{"compound": "CoNiGeSi", "space_group": "P2_1/m", "method": "SevenNet-l3i5 (machine-learned potential)", "cell volume per atom [Å^3/atom]": 12.8}
{"compound": "D022 TaPd3(100) surface", "system": "5.9 Å thin film", "method": "DFT-PBE", "mean nearest-neighbor separation [Å]": 2.696, "height difference between the highest and lowest nuclei in the film [Å]": 4.024, "separation of the closest pair of atoms [Å]": 2.663}
{"compound": "SnPtS4", "space_group": "C2/m", "system": "nanosheet, thickness 1 layer", "method": "DFT (LDA)", "electron affinity [eV]": 4.97}
{"compound": "ordered Ga0.6Al0.4As", "space_group": "Cm", "system": "neutral As vacancy (site 1 of 3), 30 atoms per supercell", "method": "DFT-r2SCAN", "remark": "doubtful: the moment doesn't fit the electron count, so bands are partly filled on this k-mesh", "M_tot per cell [μB]": 0.778, "maximum local spin moment [μB]": 0.086}
{"compound": "ZrPtSi", "space_group": "Pnma", "system": "neutral Si vacancy, 24-atom cell, from the pure elements", "method": "PET-OMAD-S+D3(BJ) (machine-learned potential)", "energy of formation [eV]": 3.27}
{"compound": "Ag", "system": "(111) film, about 9 Å thick", "method": "DFT-PBEsol", "work function Φ [eV]": 4.67}
{"compound": "ordered PtS0.4Se1.6", "space_group": "P1", "system": "neutral Pt antisite on the Se site (site 8 of 8), 30 atoms per supercell", "method": "rev-vdW-DF2", "average DOS within approximately ±0.4 eV of the Fermi level [states/eV per atom]": 0.191}
{"compound": "AuAgSn2", "space_group": "P-3m1", "method": "DFT-PBE", "average DOS within approximately ±0.2 eV of the Fermi level [states/eV per atom]": 0.342, "mean Fermi speed [10⁵ m/s]": 10.93}
{"compound": "ZnCo2S4", "space_group": "Fd-3m", "system": "neutral S vacancy, 28-atom cell, from the pure elements", "method": "revPBE", "remark": "doubtful: it includes the strain energy of another functional's geometry", "energy of formation [eV]": 1.91}
{"compound": "NiClI", "space_group": "R3m", "system": "nanosheet, thickness 1 layer", "method": "PBE+D3(BJ)", "calculated electronic band gap [eV]": 0.19}
{"compound": "carbon", "system": "substitutional N in a sheet, doped with 12.5% nitrogen, biaxially strained in-plane by +1.5%", "method": "DFT-PBEsol", "remark": "doubtful", "M_tot per cell [μB]": 0.166, "maximum local spin moment [μB]": 0.021}
{"compound": "Ni3Al2Sb2(010) surface", "space_group": "Cm", "system": "3.9 Å thin film", "method": "DFT-r2SCAN", "work function Φ [eV]": 4.58}